Calculated properties

Crystal  Case  Theory  Curie-Weiss temperature from energy mapping [K]
ζ-dimanganese nitride  transition: Néel  r2SCAN fit to orders  -1161